Formula  Space group  System  Theory  Remark  Result
CsKZrS3  No. 15  zirconium vacancy (VZr)  r²SCAN+rVV10 with HSE06 band edges  further charges may be stable  (+2/0) charge transition level above the VBM 1.09 eV; (+2/0) charge transition level below the CBM 1.91 eV; (0/-2) charge transition level above the VBM 1.97 eV; (0/-2) charge transition level below the CBM 1.03 eV; (-2/-4) charge transition level above the VBM 2.85 eV; (-2/-4) charge transition level below the CBM 0.15 eV
Al4Sb3As  P-43m  Sb vacancy  r²SCAN+rVV10 with HSE06 band edges  further charges may be stable  (+1/-1) charge transition level above the VBM 0.55 eV; (+1/-1) charge transition level below the CBM 0.87 eV
SrCuSeF  P4/nmm  F on Se's site  r²SCAN with HSE06 band edges  -  (+1/-1) charge transition level above the VBM 1.05 eV; (+1/-1) charge transition level below the CBM 1.43 eV
Cu2CdSiSeS3  Cm  Se vacancy  r²SCAN with HSE06 band edges  -  (+2/0) charge transition level above the VBM 0.35 eV; (+2/0) charge transition level below the CBM 1.73 eV; (0/-1) charge transition level above the VBM 1.86 eV; (0/-1) charge transition level below the CBM 0.23 eV
pyrite-type MgSe2  Pa-3  Se vacancy  r²SCAN with HSE06 band edges  -  (0/-1) charge transition level above the VBM 2.11 eV; (0/-1) charge transition level below the CBM 0.53 eV
Mg2Al2Se5  P-3m1  Mg vacancy  HSE06  -  (-1/-2) charge transition level above the VBM 0.77 eV; (-1/-2) charge transition level below the CBM 1.36 eV
HfO2  Pca21  F on O's site next to Ti on Hf's site  PBE0  -  (+2/+1) charge transition level above the VBM 0.88 eV; (+1/0) charge transition level above the VBM 3.74 eV; (0/-1) charge transition level above the VBM 5.29 eV
Ag2In2SeS3  C2  S vacancy, site 2b at 0 0.25 0.5  r²SCAN+rVV10 with HSE06 band edges  further charges may be stable  (+2/0) charge transition level above the VBM 0.19 eV; (+2/0) charge transition level below the CBM 1.15 eV
sinoite (disilicon dinitride oxide)  -  vacancy–carbon defect pair (VN–CN)  HSE06  C_N–v_N(+1) can rearrange into a lower defect; C_N–v_N can rearrange into a lower defect  (+2/+1) charge transition level above the VBM 0.47 eV; (+2/+1) charge transition level below the CBM 6.14 eV
Cu2AlBSe4  I-4  Mg on Cu's site, site 2c at 0 0.5 0.25  HSE06  -  (+1/-1) charge transition level above the VBM 2.26 eV; (+1/-1) charge transition level below the CBM 0.38 eV
SrMg2Bi2  No. 164  dysprosium-on-strontium substitution (DySr)  HSE06  4f levels left out  (+1/0) charge transition level above the VBM 1.13 eV; (+1/0) charge transition level below the CBM 0.00 eV
Hf2ON2  No. 1  antisite nitrogen on the oxygen sublattice (NO), site 1a at 0.24 0.78 0.74  r²SCAN with HSE06 band edges  further charges may be stable  (0/-1) charge transition level above the VBM 0.41 eV; (0/-1) charge transition level below the CBM 2.75 eV
LiNbO3-type magnesium metatitanate  -  antisite titanium on the magnesium sublattice (TiMg)  r²SCAN with HSE06 band edges  -  (+2/+1) charge transition level above the VBM 3.84 eV; (+2/+1) charge transition level below the CBM 1.27 eV; (+1/0) charge transition level above the VBM 4.22 eV; (+1/0) charge transition level below the CBM 0.89 eV; (0/-1) charge transition level above the VBM 4.43 eV; (0/-1) charge transition level below the CBM 0.68 eV
α-quartz silicon dioxide  No. 154  vacancy–sulfur defect pair (VSi–SO)  PBE0  -  (+2/0) charge transition level above the VBM 4.23 eV; (0/-2) charge transition level above the VBM 5.83 eV
LaSiP3  No. 14  germanium-on-phosphorus substitution (GeP), site 4e at 0.16 0.06 0.46  HSE06  -  (+1/0) charge transition level above the VBM 0.12 eV; (+1/0) charge transition level below the CBM 1.15 eV; (0/-1) charge transition level above the VBM 0.31 eV; (0/-1) charge transition level below the CBM 0.96 eV
BeCN2  No. 122  nitrogen interstitial (N_i)  HSE06  -  (-2/-3) charge transition level above the VBM 5.34 eV; (-2/-3) charge transition level below the CBM 0.47 eV
CaAlO(BO3)  No. 37  fluorine-on-oxygen substitution (FO), site 8d at 0.03 0.23 0.02  r²SCAN with HSE06 band edges  further charges may be stable  (+1/-1) charge transition level above the VBM 5.59 eV; (+1/-1) charge transition level below the CBM 1.00 eV
benitoite-type KMgP3O9  -  fluorine-on-oxygen substitution (FO), site 12l at 0.07 0.41 0.12  HSE06  -  (+1/-1) charge transition level above the VBM 4.37 eV; (+1/-1) charge transition level below the CBM 2.65 eV
alpha-quartz germanium oxide  No. 152  nitrogen–hafnium defect pair (NO–HfGe)  HSE06  -  (+1/0) charge transition level above the VBM 2.17 eV; (+1/0) charge transition level below the CBM 3.30 eV; (0/-1) charge transition level above the VBM 3.61 eV; (0/-1) charge transition level below the CBM 1.85 eV
La6MoO12  No. 148  carbon-on-oxygen substitution (CO), site 18f at 0.04 0.18 0.89  HSE06  -  (+4/+3) charge transition level above the VBM 1.10 eV; (+4/+3) charge transition level below the CBM 2.62 eV; (+3/+2) charge transition level above the VBM 1.50 eV; (+3/+2) charge transition level below the CBM 2.22 eV
CsTmZnSe3  No. 63  cesium vacancy (VCs)  HSE06  further charges may be stable; 4f levels left out  (0/-1) charge transition level above the VBM 0.07 eV; (0/-1) charge transition level below the CBM 2.99 eV
sulvanite-type Cu3TaS4  P-43m  interstitial S  r²SCAN with HSE06 band edges  -  (+1/0) charge transition level above the VBM 0.62 eV; (+1/0) charge transition level below the CBM 2.30 eV; (0/-2) charge transition level above the VBM 2.81 eV; (0/-2) charge transition level below the CBM 0.10 eV
Cu2CdSnTe3S  No. 8  copper vacancy (VCu)  r²SCAN+rVV10 with HSE06 band edges  -  (0/-1) charge transition level above the VBM 0.03 eV; (0/-1) charge transition level below the CBM 0.69 eV
strontium titanium oxide  No. 99  fluorine-on-oxygen substitution (FO), site 1b at 0.5 0.5 0.02  r²SCAN with HSE06 band edges  By its imaginary polar vibration the perfect crystal would distort at 0 K, and these numbers are for the undistorted form  (+1/0) charge transition level above the VBM 3.36 eV; (+1/0) charge transition level below the CBM 0.00 eV
stannous monofluorophosphate  No. 14  tin interstitial (Sn_i)  DD-RSH-CAM  -  (-1/-2) charge transition level above the VBM 4.52 eV; (-1/-2) charge transition level below the CBM 1.37 eV
SrCuTeF  No. 129  iodine-on-tellurium substitution (ITe)  DD-RSH-CAM  -  (+1/-1) charge transition level above the VBM 2.42 eV; (+1/-1) charge transition level below the CBM 0.82 eV
indium gallium zinc oxide  No. 10  vacancy–hafnium defect pair (VGa–HfIn), an ordered alloy  PBE0  the host may rearrange around Hf_In–v_Ga(+1); Hf_In–v_Ga can rearrange into a lower defect  (+1/-1) charge transition level above the VBM 1.68 eV
Li2Ba2SbAs  No. 187  potassium-on-barium substitution (KBa)  HSE06  -  (0/-1) charge transition level above the VBM 0.01 eV; (0/-1) charge transition level below the CBM 1.33 eV
SbAs3Se6  No. 11  hydrogen interstitial (H_i)  r²SCAN+rVV10 with HSE06 band edges  -  (+1/-1) charge transition level above the VBM 0.71 eV; (+1/-1) charge transition level below the CBM 0.24 eV
RbZn2(HPO4)(PO4)  No. 2  oxygen interstitial (O_i)  HSE06  further charges may be stable  (+1/0) charge transition level above the VBM 1.17 eV; (+1/0) charge transition level below the CBM 4.79 eV; (0/-2) charge transition level above the VBM 3.38 eV; (0/-2) charge transition level below the CBM 2.58 eV
4H-SiC  P63mc  H on C's site, site 2a at 0 0 0.19  HSE06  -  (+3/+1) charge transition level above the VBM 0.85 eV; (+3/+1) charge transition level below the CBM 2.29 eV; (0/-1) charge transition level above the VBM 2.63 eV; (0/-1) charge transition level below the CBM 0.51 eV
MgZnSn2As4  No. 82  lithium-on-zinc substitution (LiZn)  DD-RSH-CAM  -  (0/-1) charge transition level above the VBM 0.02 eV; (0/-1) charge transition level below the CBM 1.09 eV